Calculated properties

[r2SCAN meta-GGA] cubic intermetallic La4PdIn12 [Im-3m, cubic]: states at the Fermi level per eV per atom of its element (La 5d) = 0.31, states at the Fermi level per eV per atom of its element (La 4f) = 0.077, states at the Fermi level per eV per atom of its element (Pd 4d) = 0.086, states at the Fermi level per eV per atom of its element (In 5s) = 0.051, states at the Fermi level per eV per atom of its element (In 5p) = 0.15